DFT results

compound; symmetry; case; method; remark; surface energy σ [J/m2]
monoclinic In3SnBi; C2/m, #12; (001) surface, 10.6 Å thick film; DFT-PBEsol; -; 0.43
orthorhombic Ba2CaF6; Immm, #71; (010) surface, 8.9 Å thick film; PET-MAD-S 1.6 (machine-learned potential); -; 1.42
rhombohedral SrRhF6; R-3m, #166; (11-20) surface, 7.2 Å thick film; DFT-r2SCAN; -; 0.16
pyrite-type SiN2; -; (110) surface, 9.4 Å thick film; rSCAN; doubtful: it includes the strain energy of another functional's geometry; 4.75
trigonal MgHf2Ni4Al; P-3m1, #164; (10-10) surface, 7.1 Å thick film; DFT-HSE06; doubtful: it includes the strain energy of another functional's geometry; 2.31
orthorhombic Sc2WBiO8; Cmmm, #65; (010) surface, 10.3 Å thick film; WC; doubtful: it includes the strain energy of another functional's geometry; 0.59
Pt4Cu; I4/m; (110) surface, 8.6 Å film; r2SCAN+SOC; doubtful: it includes the strain energy of another functional's geometry; 2.31
D019 WIr3; P6_3/mmc, #194; (10-10) surface, 19.0 Å thick film; DFT-r2SCAN; -; 3.20
tetragonal SrY4Rh5; P4/mmm, #123; (110) surface, 7.2 Å thick film; MACE-MPA-0 (machine-learned potential); -; 1.03
tetragonal Hf2ZnIn; P4/mmm, #123; (110) surface, 4.3 Å thick film; PET-OMAD-S (machine-learned potential); -; 1.59
BaCuSF; P4/nmm; (100) surface, 16.1 Å film; DFT-r2SCAN; -; 0.51
monoclinic ScVO4 (scandium orthovanadate); P2/c, #13; (010) surface, 10.4 Å thick film; r2SCAN+rVV10; -; 0.53
trigonal NaIrS2; P-3m1, #164; (10-10) surface, 9.4 Å thick film; HSEsol; doubtful: it includes the strain energy of another functional's geometry; 1.04
tetragonal Y5ScAl4; P4/mmm, #123; (110) surface, 10.1 Å thick film; DFT-r2SCAN; -; 1.15
PdCu5Zn6; Cmmm; (010) surface, 5.7 Å film; DFT-r2SCAN; -; 1.46
tetragonal CuBO2; I-42d, #122; (110) surface, 15.2 Å thick film; HISS; doubtful: it includes the strain energy of another functional's geometry; 0.51
orthorhombic TiIrGe; Pnma, #62; (001) surface, 11.0 Å thick film; SevenNet-l3i5 (machine-learned potential); -; 1.49
trigonal Ba2Ag; P-3m1, #164; (10-10) surface, 12.3 Å thick film; TM; doubtful: it includes the strain energy of another functional's geometry; 0.48
MgZn5O6; C2/m; (100) surface, 12.8 Å film; DFT-r2SCAN; -; 0.87
monoclinic ordered Si1.5Ge0.5C; Cm, #8; (010) surface, 9.3 Å thick film; vdW-DF3-opt2; doubtful: it includes the strain energy of another functional's geometry; 1.41
tetragonal VPt7; I4/mmm, #139; (100) surface, 3.9 Å thick film; DFT-r2SCAN; -; 2.20
monoclinic RhAuGa3; C2/m, #12; (110) surface, 4.4 Å thick film; PET-MAD-S 1.6 (machine-learned potential); doubtful: the cells may differ in a second way, such as a distortion that only some of them made, so their differences needn't come from the stated change; 0.96
hexagonal Ba2Ag3In6; P-62m, #189; (10-10) surface, 7.4 Å thick film; DFT-PBEsol; -; 0.70
CdSnAsSb; R3m; (11-20) surface, 4.4 Å film; DFT-PBEsol; -; 0.41